Si7C4Ge3 (R3m, rhombohedral), at 3 GPa; GFN1-xTB (tight binding); volume 15.7 Å³ per atom
Mg2Dy (P63/mmc); MACE-MPA-0 (machine-learned potential); volume 26.4 Å³ per atom